Simulation summary

Within r2SCAN+rVV10, an inhibitor layer of aniline (bound by aniline → C6H6N* + H*, opening a bond of the surface) on dehydrated a-SiO<sub>2</sub> (1.4 free OH nm⁻², strained and exposed Si) (1.45 nm² cell) (remark: this method missed its lab check on layers' densities and losses; one more molecule would fit; one patch of a glass that a learned potential made; sensitive to the site; the slab has a lower form) is found to have a saturation uptake per unit area, until sites run out or further molecules gain over 1.2 eV less than the first of 1.4 molecules per nm².